We ran DFT (LDA) on WSTe (space group P-3m1, #164) (-1.5% (0001) biaxial strain) and found that its theoretical band-gap energy is 0.24 eV.

When NbWMo2Si8 (space group I-4m2, #119) is calculated with SCAN, the theoretical band-gap energy is 0.00 eV.

We ran HSE06@PBE on AgNO2 (space group Imm2, #44) (uniaxially strained by +2.4% along [100], zero transverse strain) and found that its theoretical band-gap energy is 2.89 eV.

When WMo3S4Te4 (space group Pm, #6) (-3% (001) biaxial strain) is calculated with rev-vdW-DF2, the theoretical band-gap energy is 0.50 eV.

We ran hybrid DFT (HSE06) on SrVO3 (space group Pm-3m) (on the lattice of SrMoO3) and found that its theoretical band-gap energy is 0.00 eV.

We ran DFT-PBE on LiAuO (space group Fddd, #70) (uniaxially strained by -2.25% along [100], zero transverse strain) and found that its theoretical band-gap energy is 0.70 eV.

We ran HSE06@PBE on a free-standing 2D crystal of SnGeSSe (uniaxial strain of +2% parallel to the shortest primitive vector) and found that its theoretical band-gap energy is 1.53 eV.

We ran DFT-PBEsol on Pb4SSeTe2 (space group Pmm2) and found that its theoretical band-gap energy is 0.40 eV.

When CaTiO3 (space group Amm2, #38) is calculated with SCAN, the theoretical band-gap energy is 2.59 eV. In experiments on CaTiO3 (perovskite), the band gap is 3.5 eV (approximate value).

When ordered AgCl0.8Br0.2 (space group C2/m, #12) ((001) in-plane biaxial strain of +3%, no out-of-plane cell relaxation) is calculated with DFT-PBEsol, the theoretical band-gap energy is 0.62 eV.

When SrBiCuSe3 (space group Cmcm) is calculated with hybrid DFT (HSE06), the theoretical band-gap energy is 1.94 eV.

When ordered InCl0.5I0.5 (space group Amm2, #38) (+3.6% (001) biaxial strain) is calculated with hybrid DFT (HSE06), the theoretical band-gap energy is 1.77 eV.

When LiGaNb2O6 (space group Pmm2, #25) (at a pressure of 8 GPa) is calculated with DFT (LDA), the theoretical band-gap energy is 0.00 eV.

When Cd5Zn3S7Se (space group P3m1, #156) is calculated with HSE06@PBE, the theoretical band-gap energy is 1.50 eV.

When CsKTeCl6 (space group F-43m, #216) (uniaxially strained by -2% along [110]) is calculated with DFT-PBE, the theoretical band-gap energy is 2.62 eV.

When TiSiO4 (space group Cmmm, #65) is calculated with DFT-PBE, the theoretical band-gap energy is 1.12 eV.